PBEsol predicts that trigonal Ba3HfSn2O9 (space group No. 164) has a VRH shear modulus G of 98.09 GPa, a Hill-averaged Young's modulus of 243.9 GPa, an elastic tensor component C11 of 287.2 GPa, an elastic tensor component C12 of 92.04 GPa and an elastic tensor component C13 of 95.71 GPa.

PET-OMAD-S (machine-learned potential) gives FeB-type HfSi (space group Pnma) a VRH shear modulus G of 84.93 GPa, a Hill-averaged Young's modulus of 212.9 GPa, a Poisson's ratio from the Hill-averaged bulk and shear moduli of 0.253, a vL (polycrystal) of 5.007 km s⁻¹, a transverse wave speed cT in a polycrystalline solid of 2.878 km s⁻¹ and a Debye temperature from elastic constants of 372.1 K.

PET-OMat-S (machine-learned potential) gives VInF3 (space group Pm-3m) a VRH shear modulus G of 25.75 GPa, a Hill-averaged Young's modulus of 68.18 GPa and a Poisson's ratio from the Hill-averaged bulk and shear moduli of 0.324.

PET-OMat-S (machine-learned potential) gives orthorhombic HfTi2Fe3Al6 (space group No. 44) a VRH shear modulus G of 60.92 GPa, a Hill-averaged Young's modulus of 160.3 GPa, a Poisson's ratio from the Hill-averaged bulk and shear moduli of 0.315, a vL (polycrystal) of 6.160 km s⁻¹, a transverse wave speed cT in a polycrystalline solid of 3.199 km s⁻¹ and a Debye temperature from elastic constants of 441.9 K.

r2SCAN predicts that orthorhombic CdSnPSb (space group No. 24) has a VRH shear modulus G of 23.84 GPa, a Hill-averaged Young's modulus of 61.89 GPa, a Poisson's ratio from the Hill-averaged bulk and shear moduli of 0.298, a vL (polycrystal) of 3.946 km s⁻¹, a transverse wave speed cT in a polycrystalline solid of 2.116 km s⁻¹ and a Debye temperature from elastic constants of 226.6 K.

PET-OMAD-S (machine-learned potential) gives In2SnS (space group I-42d) a VRH shear modulus G of 14.22 GPa, a Hill-averaged Young's modulus of 38.38 GPa, an elastic tensor component C11 of 52.81 GPa, an elastic tensor component C12 of 37.95 GPa, an elastic tensor component C13 of 36.26 GPa and an elastic tensor component C33 of 55.58 GPa.

r2SCAN gives rhombohedral GaAl4AsSb4 (space group No. 160) a VRH shear modulus G of 33.12 GPa, a Hill-averaged Young's modulus of 83.26 GPa, an elastic tensor component C11 of 104.9 GPa, an elastic tensor component C12 of 34.97 GPa, an elastic tensor component C13 of 29.56 GPa and an elastic tensor component C33 of 116.2 GPa.

SevenNet-l3i5 (machine-learned potential) predicts that Ba2NaAuO4 (space group P4/mmm) has a VRH shear modulus G of 39.11 GPa, a Hill-averaged Young's modulus of 98.56 GPa, a Poisson's ratio from the Hill-averaged bulk and shear moduli of 0.260, a vL (polycrystal) of 4.283 km s⁻¹, a transverse wave speed cT in a polycrystalline solid of 2.439 km s⁻¹ and a Debye temperature from elastic constants of 310.1 K.

PET-MAD-S 1.6 (machine-learned potential) gives orthorhombic AgAuCuVTe4 (space group No. 16) a VRH shear modulus G of 10.73 GPa, a Hill-averaged Young's modulus of 28.32 GPa, a max. Γ phonon freq. (computed cell) of 260.7 1/cm, a ΔE_mix vs. P-42m Ag2CuVTe4 and P-42m Au2CuVTe4 of -2.408 meV per atom, a Poisson's ratio from the Hill-averaged bulk and shear moduli of 0.320 and a vL (polycrystal) of 2.490 km s⁻¹.

PBEsol gives Cd4S2SeTe (space group R3m) a VRH shear modulus G of 15.35 GPa, a Hill-averaged Young's modulus of 41.93 GPa, an elastic tensor component C11 of 76.97 GPa, an elastic tensor component C12 of 41.32 GPa, an elastic tensor component C13 of 36.74 GPa and an elastic tensor component C33 of 84.17 GPa.

PET-OMAD-S (machine-learned potential) predicts that tetragonal InAl2Sb3 (space group No. 119) has a VRH shear modulus G of 24.99 GPa, a Hill-averaged Young's modulus of 63.67 GPa, an elastic tensor component C11 of 86.80 GPa, an elastic tensor component C12 of 19.04 GPa, an elastic tensor component C13 of 35.60 GPa and an elastic tensor component C33 of 68.13 GPa.

PET-OMat-S (machine-learned potential) predicts that rhombohedral CdHg4Zn3Se8 (space group No. 160) has a VRH shear modulus G of 18.16 GPa, a Hill-averaged Young's modulus of 48.12 GPa, an elastic tensor component C11 of 72.08 GPa, an elastic tensor component C12 of 31.73 GPa, an elastic tensor component C13 of 30.35 GPa and an elastic tensor component C33 of 84.78 GPa.

HISS predicts that rhombohedral TiZrCrMo3 (space group No. 160) has a VRH shear modulus G of 73.03 GPa, a Hill-averaged Young's modulus of 196.8 GPa, an elastic tensor component C11 of 333.1 GPa, an elastic tensor component C12 of 162.2 GPa, an elastic tensor component C13 of 160.8 GPa and an elastic tensor component C33 of 303.5 GPa.

PET-MAD-S 1.6 (machine-learned potential) gives rhombohedral Cs2Rb2CdP2 (space group No. 166) a VRH shear modulus G of 5.16 GPa, a Hill-averaged Young's modulus of 13.82 GPa, an elastic tensor component C11 of 21.44 GPa, an elastic tensor component C12 of 11.33 GPa, an elastic tensor component C13 of 9.45 GPa and an elastic tensor component C33 of 25.81 GPa.

Stillinger-Weber (force field) gives trigonal Cd4Hg2STe5 (space group No. 156) a VRH shear modulus G of 19.37 GPa, a Hill-averaged Young's modulus of 50.92 GPa, an elastic tensor component C11 of 74.72 GPa, an elastic tensor component C12 of 33.65 GPa, an elastic tensor component C13 of 29.73 GPa and an elastic tensor component C33 of 75.79 GPa.

PET-OMat-S (machine-learned potential) gives hexagonal PtCd5 (space group No. 189) a VRH shear modulus G of 20.20 GPa, a Hill-averaged Young's modulus of 55.66 GPa, an elastic tensor component C11 of 99.47 GPa, an elastic tensor component C12 of 62.05 GPa, an elastic tensor component C13 of 64.41 GPa and an elastic tensor component C33 of 102.6 GPa.

PET-OMat-S (machine-learned potential) predicts that La3Y3Al2C2 (space group Fmmm) has a VRH shear modulus G of 45.65 GPa, a Hill-averaged Young's modulus of 110.0 GPa, a max. Γ phonon freq. (computed cell) of 442.7 1/cm, a Poisson's ratio from the Hill-averaged bulk and shear moduli of 0.205, a vL (polycrystal) of 5.001 km s⁻¹ and a transverse wave speed cT in a polycrystalline solid of 3.048 km s⁻¹.

MACE-MPA-0 (machine-learned potential) predicts that tetragonal Cu2SnGeP4 (space group No. 82) has a VRH shear modulus G of 24.15 GPa, a Hill-averaged Young's modulus of 64.45 GPa, an elastic tensor component C11 of 81.99 GPa, an elastic tensor component C12 of 57.21 GPa, an elastic tensor component C13 of 53.66 GPa and an elastic tensor component C33 of 92.03 GPa.

PBEsol predicts that tetragonal Li2GeMoN4 (space group No. 82) has a VRH shear modulus G of 52.08 GPa, a Hill-averaged Young's modulus of 130.3 GPa, an elastic tensor component C11 of 129.3 GPa, an elastic tensor component C12 of 43.61 GPa and an elastic tensor component C13 of 74.98 GPa.

PET-OMAD-S (machine-learned potential) gives orthorhombic Li2BaGeSe2S2 (space group No. 42) a VRH shear modulus G of 20.23 GPa, a Hill-averaged Young's modulus of 51.34 GPa, a Poisson's ratio from the Hill-averaged bulk and shear moduli of 0.269, a vL (polycrystal) of 4.020 km s⁻¹, a transverse wave speed cT in a polycrystalline solid of 2.261 km s⁻¹ and a Debye temperature from elastic constants of 261.9 K.

PET-MAD-S 1.6 (machine-learned potential) predicts that orthorhombic K3RbCl4F4 (space group No. 38) has a VRH shear modulus G of 9.00 GPa, a Hill-averaged Young's modulus of 24.05 GPa, a max. Γ phonon freq. (computed cell) of 447.4 1/cm, a ΔE_mix vs. I4/mmm RbClF and I4/mmm KClF of 4.959 meV per atom, a Poisson's ratio from the Hill-averaged bulk and shear moduli of 0.336 and a vL (polycrystal) of 3.771 km s⁻¹.

SevenNet-l3i5 (machine-learned potential) predicts that monoclinic GdSnO (space group No. 12) has a VRH shear modulus G of 21.38 GPa, a Hill-averaged Young's modulus of 58.40 GPa, a max. Γ phonon freq. (computed cell) of 412.1 1/cm, a Poisson's ratio from the Hill-averaged bulk and shear moduli of 0.366, a vL (polycrystal) of 3.690 km s⁻¹ and a transverse wave speed cT in a polycrystalline solid of 1.697 km s⁻¹.

PET-OMAD-S (machine-learned potential) predicts that tetragonal V3Mo2 (space group No. 139) has a VRH shear modulus G of 39.21 GPa, a Hill-averaged Young's modulus of 110.5 GPa, an elastic tensor component C11 of 309.7 GPa, an elastic tensor component C12 of 145.1 GPa, an elastic tensor component C13 of 149.0 GPa and an elastic tensor component C33 of 311.9 GPa.

PET-OMat-S (machine-learned potential) predicts that NiCuIn4 (space group I422) has a VRH shear modulus G of 14.71 GPa, a Hill-averaged Young's modulus of 41.27 GPa, an elastic tensor component C11 of 100.5 GPa, an elastic tensor component C12 of 59.39 GPa, an elastic tensor component C13 of 59.73 GPa and an elastic tensor component C33 of 80.84 GPa.

PBEsol gives orthorhombic Zr3Mn3Co3Si2Ge (space group No. 44) a VRH shear modulus G of 95.74 GPa, a Hill-averaged Young's modulus of 248.9 GPa, a max. Γ phonon freq. (computed cell) of 333.3 1/cm, a ΔE_mix vs. F-43m ZrMnCoGe and F-43m ZrMnCoSi of -0.244 meV per atom, a Poisson's ratio from the Hill-averaged bulk and shear moduli of 0.300 and a vL (polycrystal) of 6.489 km s⁻¹.

PET-OMAD-S (machine-learned potential) gives orthorhombic Ge3SeTe2 (space group No. 71) a VRH shear modulus G of 31.10 GPa, a Hill-averaged Young's modulus of 79.02 GPa, a Poisson's ratio from the Hill-averaged bulk and shear moduli of 0.271, a vL (polycrystal) of 3.966 km s⁻¹, a transverse wave speed cT in a polycrystalline solid of 2.224 km s⁻¹ and a Debye temperature from elastic constants of 254.4 K.

rigid-ion Morse (force field) predicts that orthorhombic BaZn2O3 (space group No. 71) (remark: doubtful: it relaxed to a cell whose proportions differ from the given one's by over 8%) has a VRH shear modulus G of 49.64 GPa, a Hill-averaged Young's modulus of 131.1 GPa, a Poisson's ratio from the Hill-averaged bulk and shear moduli of 0.320, a vL (polycrystal) of 5.259 km s⁻¹, a transverse wave speed cT in a polycrystalline solid of 2.704 km s⁻¹ and a Debye temperature from elastic constants of 384.6 K.

HSE06 predicts that cubic MgPt6Pd (space group No. 225) has a VRH shear modulus G of 67.79 GPa, a Hill-averaged Young's modulus of 185.1 GPa, an elastic tensor component C11 of 295.5 GPa, an elastic tensor component C12 of 196.3 GPa, an elastic tensor component C44 of 83.57 GPa and a Poisson's ratio from the Hill-averaged bulk and shear moduli of 0.365.

PET-OMat-S (machine-learned potential) predicts that monoclinic Sc2SnS4 (space group No. 12) has a VRH shear modulus G of 27.23 GPa, a Hill-averaged Young's modulus of 69.67 GPa, a max. Γ phonon freq. (computed cell) of 317.5 1/cm, a Poisson's ratio from the Hill-averaged bulk and shear moduli of 0.279, a vL (polycrystal) of 5.143 km s⁻¹ and a transverse wave speed cT in a polycrystalline solid of 2.846 km s⁻¹.

SevenNet-0 (machine-learned potential) predicts that orthorhombic BeSiP2 (space group No. 33) has a VRH shear modulus G of 30.10 GPa, a Hill-averaged Young's modulus of 81.04 GPa, a Poisson's ratio from the Hill-averaged bulk and shear moduli of 0.346, a vL (polycrystal) of 7.234 km s⁻¹, a transverse wave speed cT in a polycrystalline solid of 3.509 km s⁻¹ and a Debye temperature from elastic constants of 458.2 K.

PET-MAD-S 1.6 (machine-learned potential) gives tetragonal SrInAlSe4 (space group No. 125) a VRH shear modulus G of 17.83 GPa, a Hill-averaged Young's modulus of 45.08 GPa, an elastic tensor component C11 of 49.61 GPa, an elastic tensor component C12 of 20.62 GPa, an elastic tensor component C13 of 16.25 GPa and an elastic tensor component C33 of 86.72 GPa.

PBEsol gives tetragonal NaLiSe (space group No. 129) a VRH shear modulus G of 20.58 GPa, a Hill-averaged Young's modulus of 50.75 GPa, an elastic tensor component C11 of 66.69 GPa, an elastic tensor component C12 of 7.22 GPa and an elastic tensor component C13 of 20.51 GPa.